Calculated properties

Formula & Space group & Case & Theory & Result \\
\hline
KIn$_4$ & I4/mmm, No. 139 & - & PET-MAD-S 1.6 (machine-learned potential) & minimum optical phonon frequency ω$_{min}$ at the Γ point (imaginary modes negative) 31.52 cm^-1 \\
WAlO$_4$ & Cmmm, No. 65 & ε$_{biax}$ = +2.4% in the (010) plane & HSE06 hybrid DFT & N(E) within ~0.2 eV of E$_F$ 0.062 states/eV per atom; strain energy E$_s$ 21.13 meV/atom; average in-plane normal stress (+ tensile, − compressive) 13.53 GPa \\